[MACE-MPA-0 (machine-learned potential)] Y2SiSe (space group #141) (remark: without LO-TO splitting): highest zone-center phonon = 291 cm-1
[DFT-HSE06] Cu3Li (space group #25): density of states within about 0.2 eV of the Fermi level = 0.223 states/eV per atom
[DFT-PBEsol] TaTlLiKSe4 (space group #23): formation energy = -0.85 eV/atom
[DFT-PBEsol] Pb7Ge9 (space group P3m1): volume = 30.2 Å³/atom
[WC] Nb4Ta3Zr (space group #123) (remark: doubtful: it includes the strain energy of another functional's geometry): formation energy = 0.04 eV/atom
[PBEsol+SOC] WO3 (space group Pm-3m), +2.4% biaxial strain in the (111) plane (remark: without LO-TO splitting): highest zone-center phonon = 568 cm-1
[DFT-HSE06] AuLi2Si (space group #216), on the lattice of Li2AuGe: calculated band gap = 0.00 eV
[DFT-r2SCAN] Al4GeSnO10 (space group Amm2): volume = 10.4 Å³/atom